DFT results

Boltzmann equation in r²SCAN run on GaAlN2 in P3m1, No. 156 finished: share of the lattice thermal conductivity that is tunnelling between modes at 300 K by the Boltzmann equation in r2SCAN = 0.03 %, ratio of the best direction's lattice thermal conductivity to the worst's at 300 K by the Boltzmann equation in r2SCAN = 1.61, lattice thermal conductivity in its worst direction at 300 K by the Boltzmann equation in r2SCAN = 132.65 W/(m K), mean width of the phonons, as a share of their frequency, at 300 K by the Boltzmann equation in r2SCAN = 0.31 %, mean lattice thermal conductivity at 300 K by the Boltzmann equation in r2SCAN = 186.33 W/(m K)
Boltzmann equation in r²SCAN run on BeZnGe2As4 in I-4, No. 82 finished: share of the lattice thermal conductivity that is tunnelling between modes at 300 K by the Boltzmann equation in r2SCAN = 0.19 %, ratio of the best direction's lattice thermal conductivity to the worst's at 300 K by the Boltzmann equation in r2SCAN = 1.15, lattice thermal conductivity in its worst direction at 300 K by the Boltzmann equation in r2SCAN = 25.16 W/(m K), mean width of the phonons, as a share of their frequency, at 300 K by the Boltzmann equation in r2SCAN = 0.43 %, mean lattice thermal conductivity in r2SCAN at 300 K = 27.7 W/(m K)